| compound | case | method | remark | result |
|---|---|---|---|---|
| clean tungsten (110) surface | reaction C2H5S* + H2O → C2H6S + OH* at a full inhibitor layer of diethyl sulfide (bound by Et2S → C2H5S* + C2H5*; 2.7 per nm²), lateral cell area: 1.48 nm² | r2SCAN+rVV10 | the reference surface relaxed to a lower form | d_TS(H–S) of the bond formed in the reaction 1.53 Å; d_TS(O–H) of the bond cleaved in the reaction 1.34 Å; S-W interatomic distance at the TS geometry (min. of 3 bonds broken in the reaction) 2.47 Å; longest sulfur–tungsten distance in the transition state among the 3 such bonds broken in the reaction 3.22 Å; lower bound for the imaginary normal-mode frequency of the first-order saddle point 875 cm⁻¹; zero-point energy correction to the transition-state energy relative to the separated reactants -0.03 eV |
| clean ruthenium (0001) surface | reaction C2H5S* + H2O → C2H6S + OH* at a full inhibitor layer of diethyl sulfide (bound by Et2S → C2H5S* + C2H5*; 2.5 per nm²), lateral cell area: 1.57 nm² | r2SCAN+rVV10 | the reference surface relaxed to a lower form | d_TS(H–S) of the bond formed in the reaction 1.39 Å; d_TS(O–H) of the bond cleaved in the reaction 1.81 Å; S-Ru interatomic distance at the TS geometry (min. of 3 bonds broken in the reaction) 2.30 Å; longest sulfur–ruthenium distance in the transition state among the 3 such bonds broken in the reaction 2.97 Å; lower bound for the imaginary normal-mode frequency of the first-order saddle point 107 cm⁻¹; zero-point energy correction to the transition-state energy relative to the separated reactants 0.02 eV |
| clean TiN(100) | reaction CH3S* + H2 → MeSH + H* at a full inhibitor layer of methanethiol (bound by MeSH → CH3S* + ½ H2; 6.2 per nm²), lateral cell area: 1.78 nm² | r2SCAN+rVV10 | - | d_TS(H–S) of the bond formed in the reaction 1.58 Å; transition-state distance of the cleaved H-H bond 1.15 Å; shorter of the two scissile sulfur–titanium bond distances at the transition state 2.59 Å; sulfur–titanium distance in the transition state for the longer of the two such bonds broken in the reaction 3.54 Å; lower bound for the imaginary normal-mode frequency of the first-order saddle point 985 cm⁻¹; zero-point energy correction to the transition-state energy relative to the separated reactants 0.04 eV |
| hydroxylated monoclinic HfO2(-111), with 2.3 terminal OH and 2.3 bridging OH per nm² | reaction C4H9S* + H* → BuSH at a full inhibitor layer of butanethiol (bound by BuSH + OH* → C4H9S* + H2O; 3.8 per nm²), 1.31 nm² cell | r2SCAN+rVV10 | the saddle may be that of another motion | d_TS(H–S) of the bond formed in the reaction 1.34 Å; d_TS(O–H) of the bond cleaved in the reaction 4.25 Å; d_TS(S–Hf) of the bond cleaved in the reaction 2.73 Å; lower bound for the imaginary normal-mode frequency of the first-order saddle point 199 cm⁻¹; zero-point correction to the energy barrier (ΔZPE‡) -0.07 eV |